NbO<sub>6</sub>Re (P-1, triclinic) by HSE06, on r2SCAN+rVV10's cells => volume deformation potential a<sub>V</sub> of the HSE06 gap 0.94 eV, pressure derivative of the HSE06 energy gap -20.5 meV per GPa